Calculated properties

bixbyite diindium trioxide, Rh incorporated on the In sublattice, charge +1, spin 1/2, on the In site with 6 O at a mean 2.18 Å, about Ci symmetry, nucleus: In with 6 O at 2.13 to 2.27 Å, 3.34 Å from the atom with the most spin, mean of 2 alike
functional: DD-PBE0 on HSE06 geometries
remark: the isotropic part lacks core polarization
isotropic ¹¹⁵In hyperfine coupling a: -14.1 MHz
axial ¹¹⁵In hyperfine coupling b (A∥ = a + 2b): 0.42 MHz